DFT results

According to r²SCAN, CoCu3 (space group Cmcm) (spins up-down-up-down) has a net magnetic moment μ of 0.00 μ_B/atom.